Simulation summary

| compound | symmetry | case | method | remark | result |
|---|---|---|---|---|---|
| monoclinic CuAgNb₂O₆ | P2₁, monoclinic | - | r²SCAN | - | hole conductivity effective mass (directional harmonic mean) 3.215 mₑ; excess enthalpy over a mechanical mixture of P21/c CuNbO₃ and P21/c AgNbO₃ 25.06 meV per atom |
| Bi2Sb2S3Te3 | P2/m | sheet, 1 layer | rVV10 | doubtful: the gap is so narrow that the bands may be inverted | hole conductivity effective mass (directional harmonic mean) 0.221 mₑ |
| monoclinic Cs₂Ga₂As₂O | C2/m, monoclinic | - | GGA-PBEsol | doubtful | hole conductivity effective mass (directional harmonic mean) 0.448 mₑ |
| monoclinic Ga₃TeSeS | Cm, monoclinic | - | PBEsol+D3(BJ) | - | hole conductivity effective mass (directional harmonic mean) 0.412 mₑ |